Relaxed structures from a DFT study of In on Ga's site at the Ga core of the 30° Shockley partial in GaP (F-43m)

They can include metastable forms and reference structures, such as a clean host or a free molecule. Learned potentials proposed many of the starting structures, and made any amorphous part.

The defect in the dipole's cell (Ga287InP288, charge +1, net moment 1 μB), relaxed in r2SCAN:
576
Lattice="20.6184 -18.908 0.9328 19.5518 18.908 -0.8187 0 0 15.4207" pbc="T T T"
P 12.017 9.041 -0.345
Ga 27.62 9.832 -0.274
P 16.536 5.892 -0.175
Ga 25.436 6.677 -0.189
P 18.741 9.032 -0.157
P 25.411 9.032 -0.198
Ga 14.262 9.819 -0.227
P 14.287 12.188 -0.206
P 21.069 2.741 -0.063
Ga 16.6 3.537 -0.109
Ga 23.282 3.531 -0.084
P 23.222 5.888 -0.141
Ga 18.766 6.673 -0.142
Ga 20.968 9.814 -0.15
P 20.971 12.174 -0.118
Ga 16.53 12.97 -0.131
Ga 23.191 12.959 -0.144
P 23.215 15.318 -0.073
Ga 21.179 0.384 0.049
P 16.592 15.334 -0.049
Ga 18.835 16.133 -0.023
P 12.474 -0.442 0.141
Ga 14.629 0.396 0.054
Ga 25.812 -2.754 0.235
Ga 12.495 -2.807 0.278
P 30.282 -3.508 0.362
Ga 10.316 -6.057 0.451
Ga 30.377 -5.882 0.473
P 10.348 -3.743 0.457
P 8.071 -6.736 0.571
Ga 5.866 -2.79 0.688
In 32.664 -2.704 0.817
P 5.908 -0.413 0.822
Ga 3.76 0.423 0.926
P 39.631 -0.405 1.051
Ga 37.427 0.401 1.109
P 32.874 -0.223 1.24
P 4.061 2.771 1.154
Ga 6.331 3.54 1.219
P 6.386 5.902 1.319
Ga 33.165 3.619 1.445
P 33.203 5.965 1.478
Ga 8.641 6.657 1.5
P 9.215 -0.602 1.616
P 10.987 2.695 1.625
P 30.945 2.922 1.624
Ga 28.755 6.737 1.618
P 28.744 9.08 1.633
Ga 10.895 9.854 1.557
Ga 13.215 3.528 1.733
P 13.163 5.889 1.658
P 26.559 5.905 1.729
Ga 15.403 6.673 1.737
P 15.388 9.035 1.714
Ga 24.3 9.813 1.739
P 17.726 2.745 1.842
P 24.404 2.746 1.846
Ga 26.608 3.546 1.791
P 19.886 5.887 1.794
Ga 22.108 6.671 1.787
P 22.081 9.029 1.774
Ga 17.623 9.818 1.767
P 17.639 12.182 1.799
P 24.296 12.169 1.766
Ga 19.87 12.969 1.819
P 28.894 -0.39 1.9
Ga 19.949 3.529 1.853
P 19.921 15.331 1.897
Ga 22.148 16.13 1.881
P 15.653 -0.4 2.034
P 22.321 -0.406 1.979
Ga 11.307 0.373 1.995
Ga 17.865 0.391 1.994
Ga 24.527 0.388 1.951
P 18.008 -16.139 2.117
Ga 20.235 -15.343 2.086
P 20.23 -3.545 2.108
Ga 15.779 -2.758 2.133
Ga 22.451 -2.763 2.113
P 20.297 -12.983 2.163
Ga 15.868 -12.172 2.221
Ga 22.529 -12.199 2.174
P 15.869 -9.819 2.245
P 22.548 -9.837 2.202
Ga 24.783 -9.059 2.246
Ga 18.091 -9.04 2.203
P 18.067 -6.684 2.187
P 24.772 -6.695 2.221
Ga 20.29 -5.903 2.172
P 13.574 -3.56 2.222
P 26.944 -3.542 2.209
Ga 29.165 -2.719 2.249
Ga 13.613 -5.918 2.263
Ga 27.007 -5.907 2.291
Ga 9.192 -2.889 2.308
Ga 30.926 0.672 2.253
P 29.28 -9.87 2.391
Ga 11.419 -9.069 2.372
P 11.405 -6.721 2.399
P 31.534 -6.669 2.439
Ga 6.958 -5.96 2.512
P 6.977 -3.609 2.562
Ga 7.215 0.39 2.63
Ga 33.798 -5.94 2.662
P 33.909 -3.59 2.83
Ga 36.141 -2.78 2.845
P 2.73 -0.408 2.857
Ga 0.533 0.404 2.91
P 36.34 -0.414 3.027
Ga 34.163 0.405 3.134
P 7.501 2.708 3.134
P 34.257 2.784 3.333
Ga 32.098 6.734 3.426
Ga 9.781 3.442 3.478
P 9.775 5.831 3.459
P 29.858 6.036 3.549
P 12.017 9.038 3.511
Ga 29.878 3.719 3.566
Ga 12.014 6.658 3.56
Ga 14.264 9.808 3.636
Ga 27.632 9.837 3.58
P 14.352 2.74 3.702
P 27.729 2.761 3.707
Ga 16.589 3.526 3.749
P 16.53 5.886 3.68
P 23.231 5.89 3.712
Ga 18.762 6.67 3.713
Ga 25.445 6.685 3.662
P 18.742 9.031 3.697
P 25.418 9.041 3.656
Ga 20.97 9.818 3.704
P 14.29 12.171 3.665
P 20.982 12.18 3.735
Ga 16.529 12.964 3.733
Ga 23.206 12.97 3.709
Ga 27.801 0.379 3.843
P 21.077 2.743 3.79
Ga 23.289 3.532 3.768
P 16.604 15.327 3.833
P 23.259 15.335 3.778
Ga 18.835 16.129 3.847
P 19.008 -0.402 3.915
P 25.608 -0.406 3.914
Ga 14.476 0.391 3.932
Ga 21.214 0.387 3.9
P 21.334 -16.138 4.007
Ga 23.574 -15.341 4.02
Ga 19.114 -2.759 4.028
P 12.233 -0.418 4.039
Ga 16.914 -15.332 4.065
P 16.968 -12.972 4.132
P 23.642 -12.981 4.104
Ga 19.19 -12.188 4.099
P 19.201 -9.828 4.127
Ga 21.429 -9.048 4.126
P 21.41 -6.688 4.109
Ga 16.955 -5.904 4.116
Ga 23.64 -5.911 4.134
P 23.577 -3.552 4.065
P 16.902 -3.547 4.057
Ga 12.441 -2.771 4.137
Ga 25.799 -2.758 4.102
Ga 25.885 -12.202 4.168
P 25.916 -9.835 4.186
Ga 14.761 -9.044 4.184
P 14.74 -6.692 4.175
P 28.172 -6.67 4.241
P 30.446 -3.445 4.231
P 12.548 -9.835 4.268
Ga 28.16 -9.05 4.291
Ga 10.261 -5.899 4.315
Ga 30.413 -5.838 4.33
P 10.223 -3.509 4.326
P 8.063 -6.718 4.427
Ga 5.938 -2.79 4.536
P 6.186 -0.423 4.632
Ga 32.741 -2.737 4.688
Ga 3.939 0.397 4.748
Ga 31.008 0.637 4.739
P 39.588 -0.409 4.93
Ga 37.394 0.404 4.993
P 4.091 2.759 4.999
P 33.06 -0.405 5.06
Ga 6.349 3.53 5.058
P 6.396 5.897 5.162
Ga 33.19 3.632 5.279
P 33.211 5.973 5.335
Ga 8.645 6.659 5.347
P 30.996 2.882 5.435
Ga 10.896 9.856 5.41
P 10.944 2.671 5.504
P 13.152 5.872 5.517
Ga 28.751 6.747 5.498
P 28.742 9.087 5.5
Ga 13.194 3.503 5.597
Ga 26.605 3.549 5.62
P 19.887 5.887 5.646
P 26.557 5.908 5.586
Ga 15.396 6.658 5.594
Ga 22.109 6.67 5.638
P 15.389 9.02 5.571
P 22.08 9.027 5.628
Ga 17.624 9.81 5.623
Ga 24.299 9.809 5.593
P 24.291 12.164 5.625
P 29.073 -0.34 5.745
P 17.731 2.744 5.692
P 24.402 2.748 5.704
Ga 19.951 3.53 5.705
P 17.645 12.173 5.654
Ga 19.876 12.965 5.671
P 19.938 15.328 5.75
Ga 22.162 16.135 5.725
P 15.673 -0.405 5.83
Ga 17.877 0.39 5.814
Ga 24.516 0.391 5.831
Ga 20.231 -15.338 5.945
P 22.313 -0.405 5.854
P 18.004 -16.137 5.976
P 20.296 -12.978 6.019
Ga 22.527 -12.189 6.031
P 18.067 -6.682 6.048
Ga 20.29 -5.902 6.031
P 13.576 -3.565 6.043
P 20.229 -3.544 5.971
P 26.996 -3.521 6.05
Ga 15.78 -2.762 5.972
Ga 22.449 -2.762 5.974
Ga 11.177 0.363 6.044
Ga 15.875 -12.169 6.075
P 15.872 -9.816 6.105
P 22.552 -9.828 6.057
Ga 18.093 -9.039 6.061
Ga 24.79 -9.048 6.102
P 24.786 -6.683 6.075
Ga 13.617 -5.922 6.103
Ga 27.024 -5.89 6.141
Ga 29.233 -2.683 6.079
P 29.282 -9.867 6.243
Ga 11.419 -9.071 6.194
P 11.408 -6.725 6.191
P 31.533 -6.668 6.295
Ga 6.952 -5.971 6.379
Ga 9.16 -2.886 6.375
Ga 33.786 -5.921 6.51
P 6.953 -3.624 6.455
P 33.839 -3.553 6.616
Ga 36.101 -2.769 6.691
P 2.767 -0.401 6.651
Ga 0.565 0.405 6.723
Ga 7.083 0.409 6.683
P 36.282 -0.402 6.917
Ga 34.085 0.435 7.01
P 7.463 2.737 7.01
P 9.157 -0.595 7.062
P 34.246 2.795 7.186
Ga 9.758 3.462 7.346
P 9.767 5.845 7.316
Ga 32.092 6.742 7.277
Ga 29.891 3.606 7.38
P 29.878 5.96 7.395
Ga 12.011 6.661 7.415
P 12.017 9.04 7.363
Ga 27.619 9.834 7.439
P 16.538 5.888 7.535
Ga 25.436 6.677 7.517
P 25.411 9.032 7.512
Ga 14.264 9.813 7.483
P 14.291 12.181 7.505
Ga 27.898 0.432 7.64
P 14.374 2.739 7.555
P 21.069 2.742 7.646
P 27.715 2.779 7.556
Ga 16.6 3.534 7.6
Ga 23.282 3.533 7.622
P 23.222 5.889 7.569
Ga 18.767 6.671 7.567
P 18.744 9.029 7.553
Ga 20.97 9.813 7.56
P 20.974 12.172 7.592
Ga 16.534 12.965 7.581
Ga 23.194 12.958 7.566
P 23.221 15.317 7.637
P 16.601 15.328 7.664
Ga 18.843 16.132 7.691
P 18.967 -0.4 7.775
P 25.688 -0.394 7.751
Ga 14.628 0.395 7.763
Ga 21.18 0.385 7.759
P 21.345 -16.137 7.854
Ga 16.917 -15.336 7.923
Ga 23.584 -15.343 7.864
P 16.883 -3.542 7.914
P 23.6 -3.542 7.914
Ga 19.098 -2.756 7.883
Ga 25.831 -2.751 7.941
P 12.473 -0.443 7.851
P 16.967 -12.975 7.989
P 23.646 -12.982 7.951
Ga 19.191 -12.189 7.956
Ga 25.891 -12.211 8.017
P 19.205 -9.829 7.983
P 25.918 -9.841 8.039
Ga 14.75 -9.042 8.04
Ga 21.433 -9.046 7.982
P 14.724 -6.686 8.033
P 21.418 -6.685 7.963
Ga 16.943 -5.9 7.973
Ga 23.649 -5.904 7.986
Ga 12.494 -2.807 7.988
P 12.527 -9.814 8.124
Ga 28.161 -9.056 8.145
P 28.169 -6.674 8.096
P 30.425 -3.454 8.094
Ga 10.316 -6.056 8.161
Ga 30.409 -5.848 8.187
P 10.347 -3.742 8.167
P 8.07 -6.735 8.283
Ga 5.87 -2.79 8.398
Ga 32.696 -2.736 8.52
P 5.909 -0.413 8.533
Ga 3.762 0.424 8.638
P 39.644 -0.407 8.769
Ga 37.444 0.4 8.825
P 32.911 -0.377 8.91
P 4.062 2.772 8.864
Ga 6.332 3.541 8.929
P 6.386 5.903 9.028
Ga 33.196 3.626 9.143
P 33.206 5.968 9.185
Ga 8.641 6.657 9.209
P 9.216 -0.602 9.326
P 10.987 2.695 9.334
P 30.974 2.916 9.338
Ga 28.755 6.736 9.326
P 28.743 9.079 9.345
Ga 10.896 9.848 9.266
Ga 13.215 3.527 9.442
P 13.163 5.888 9.367
P 26.557 5.908 9.438
Ga 15.404 6.667 9.446
P 15.392 9.026 9.419
Ga 24.3 9.813 9.448
Ga 26.602 3.551 9.488
P 19.885 5.887 9.504
Ga 22.106 6.672 9.496
P 22.08 9.029 9.485
Ga 17.626 9.814 9.477
P 17.643 12.177 9.508
P 24.297 12.169 9.477
Ga 19.874 12.965 9.529
P 17.725 2.744 9.552
P 24.402 2.748 9.554
Ga 19.947 3.53 9.562
P 19.932 15.327 9.605
Ga 22.155 16.129 9.591
P 15.651 -0.4 9.744
P 22.324 -0.404 9.687
P 28.92 -0.394 9.655
Ga 11.307 0.373 9.705
Ga 17.862 0.391 9.703
Ga 24.533 0.391 9.654
Ga 30.978 0.639 9.74
P 18.017 -16.14 9.827
Ga 20.243 -15.341 9.797
P 20.23 -3.544 9.816
Ga 15.777 -2.758 9.844
Ga 22.451 -2.761 9.817
P 20.299 -12.981 9.873
Ga 15.873 -12.172 9.929
Ga 22.532 -12.197 9.884
P 22.552 -9.834 9.912
Ga 18.092 -9.04 9.912
P 18.067 -6.683 9.897
P 24.78 -6.69 9.93
Ga 20.29 -5.902 9.881
P 13.573 -3.56 9.932
P 26.977 -3.536 9.91
P 15.87 -9.82 9.954
Ga 24.788 -9.055 9.955
Ga 13.613 -5.918 9.973
Ga 27.016 -5.903 9.998
Ga 9.193 -2.889 10.019
Ga 29.217 -2.739 9.96
P 29.28 -9.87 10.101
Ga 11.417 -9.067 10.082
P 11.404 -6.72 10.11
P 31.534 -6.676 10.149
Ga 6.958 -5.958 10.223
P 6.978 -3.607 10.274
Ga 7.216 0.39 10.34
Ga 33.789 -5.93 10.352
P 33.845 -3.561 10.417
Ga 36.112 -2.783 10.529
P 2.735 -0.409 10.57
Ga 0.538 0.404 10.626
P 36.33 -0.419 10.734
Ga 34.153 0.394 10.815
P 7.501 2.708 10.844
P 34.26 2.77 11.032
Ga 32.098 6.733 11.132
Ga 9.781 3.441 11.188
P 9.775 5.83 11.168
P 12.017 9.034 11.22
Ga 29.86 3.702 11.265
P 29.86 6.021 11.253
Ga 12.014 6.655 11.27
Ga 14.264 9.805 11.332
Ga 27.63 9.839 11.289
P 14.291 12.168 11.349
P 14.351 2.74 11.413
P 27.71 2.771 11.416
P 16.529 5.885 11.392
P 23.228 5.892 11.422
Ga 18.761 6.67 11.424
Ga 25.441 6.687 11.371
P 18.742 9.031 11.408
P 25.416 9.042 11.366
Ga 20.97 9.817 11.416
P 20.982 12.179 11.446
Ga 16.529 12.962 11.436
Ga 23.207 12.969 11.42
P 21.074 2.743 11.499
Ga 16.589 3.526 11.46
Ga 23.284 3.534 11.476
P 16.599 15.327 11.514
P 23.261 15.334 11.49
Ga 18.833 16.127 11.542
P 19.004 -0.403 11.622
P 25.605 -0.408 11.619
Ga 14.476 0.391 11.642
Ga 21.209 0.387 11.604
Ga 27.784 0.404 11.562
P 21.337 -16.138 11.719
Ga 23.576 -15.341 11.731
Ga 19.113 -2.76 11.736
P 12.232 -0.418 11.749
Ga 16.924 -15.339 11.773
P 16.965 -12.977 11.842
P 23.642 -12.982 11.815
Ga 19.19 -12.191 11.809
P 19.2 -9.831 11.837
Ga 21.428 -9.05 11.835
P 21.409 -6.69 11.817
Ga 16.954 -5.905 11.826
Ga 23.639 -5.912 11.841
P 23.575 -3.552 11.766
P 16.901 -3.548 11.767
Ga 12.441 -2.771 11.848
Ga 25.798 -2.764 11.795
Ga 25.885 -12.204 11.879
P 25.914 -9.837 11.897
Ga 14.76 -9.046 11.893
P 14.738 -6.694 11.885
P 12.545 -9.837 11.976
Ga 28.159 -9.057 12.002
P 28.167 -6.677 11.952
Ga 10.261 -5.898 12.026
Ga 30.41 -5.862 12.043
P 10.223 -3.508 12.038
P 30.431 -3.469 11.952
P 8.062 -6.716 12.137
Ga 5.939 -2.789 12.248
Ga 32.721 -2.765 12.329
P 6.188 -0.423 12.343
Ga 3.942 0.396 12.46
P 39.578 -0.41 12.637
Ga 30.965 0.631 12.646
P 33.018 -0.416 12.731
Ga 37.382 0.402 12.706
P 4.091 2.758 12.71
Ga 6.349 3.528 12.769
P 6.394 5.894 12.872
Ga 33.198 3.63 12.977
P 33.205 5.97 13.041
P 30.984 2.896 13.143
Ga 8.644 6.654 13.057
Ga 10.895 9.847 13.121
P 10.944 2.671 13.215
P 13.152 5.872 13.228
Ga 28.749 6.745 13.203
P 28.741 9.086 13.205
Ga 13.195 3.504 13.308
Ga 26.59 3.556 13.338
P 26.552 5.912 13.294
Ga 15.395 6.663 13.304
Ga 22.108 6.67 13.35
P 15.385 9.027 13.278
P 22.079 9.027 13.339
Ga 17.622 9.813 13.332
Ga 24.298 9.809 13.304
P 24.29 12.164 13.337
P 17.73 2.745 13.404
P 24.393 2.747 13.411
Ga 19.951 3.53 13.416
P 19.887 5.887 13.358
P 17.641 12.176 13.362
Ga 19.873 12.967 13.38
Ga 22.156 16.134 13.433
P 15.673 -0.406 13.541
P 29.012 -0.367 13.465
Ga 17.877 0.39 13.524
Ga 24.498 0.389 13.534
P 19.929 15.329 13.454
P 22.3 -0.408 13.557
P 18.003 -16.139 13.688
Ga 20.232 -15.34 13.656
P 20.293 -12.98 13.73
Ga 22.524 -12.193 13.741
Ga 20.288 -5.905 13.74
P 20.227 -3.547 13.679
Ga 15.78 -2.762 13.683
Ga 22.447 -2.764 13.679
Ga 15.873 -12.172 13.785
P 15.869 -9.819 13.814
P 22.547 -9.832 13.767
Ga 24.784 -9.055 13.812
Ga 18.091 -9.041 13.77
P 18.065 -6.684 13.757
P 24.775 -6.691 13.784
Ga 13.617 -5.922 13.813
P 13.576 -3.565 13.754
P 26.953 -3.535 13.751
Ga 29.179 -2.723 13.779
Ga 11.177 0.364 13.755
Ga 11.419 -9.073 13.905
P 11.408 -6.726 13.901
Ga 27.012 -5.905 13.851
P 29.28 -9.874 13.954
P 31.531 -6.68 14.007
Ga 6.951 -5.97 14.09
Ga 9.16 -2.886 14.087
Ga 33.793 -5.947 14.196
P 6.952 -3.624 14.167
P 33.882 -3.594 14.207
Ga 36.113 -2.773 14.376
P 2.764 -0.402 14.359
Ga 0.56 0.403 14.431
Ga 7.084 0.408 14.395
P 36.244 -0.401 14.615
Ga 34.048 0.467 14.736
P 7.463 2.736 14.721
P 9.158 -0.595 14.773
P 34.24 2.818 14.894
P 9.767 5.844 15.027
Ga 32.09 6.737 14.992
Ga 9.758 3.462 15.057
Ga 29.871 3.614 15.116
P 29.871 5.965 15.097
Ga 12.011 6.662 15.127
P 14.375 2.74 15.266
P 27.699 2.776 15.262
Ga 27.851 0.427 15.374
P 18.966 -0.401 15.485
P 25.651 -0.398 15.451
P 21.341 -16.14 15.565
Ga 16.915 -15.328 15.632
Ga 23.581 -15.347 15.575
P 16.884 -3.543 15.624
P 23.586 -3.548 15.625
Ga 19.1 -2.758 15.593
P 16.965 -12.97 15.7
P 23.642 -12.987 15.662
Ga 19.189 -12.188 15.667
Ga 25.886 -12.219 15.727
P 25.908 -9.852 15.75
P 19.203 -9.829 15.693
Ga 21.43 -9.048 15.693
P 14.724 -6.687 15.743
P 21.413 -6.688 15.674
Ga 16.943 -5.902 15.683
Ga 23.643 -5.908 15.698
P 12.527 -9.818 15.833
Ga 14.749 -9.043 15.75
P 28.145 -6.7 15.808
Ga 28.148 -9.073 15.857
